Calculated properties

With PBEsol+D3(BJ), we obtain for trigonal CuLaMgP₂ [P3m1, #156] (ε_biax = -0.8% in the (11-20) plane) a strain energy per atom of 1.418 meV atom⁻¹ and a mean in-plane stress σ∥ (positive = tensile) of -1.462 GPa.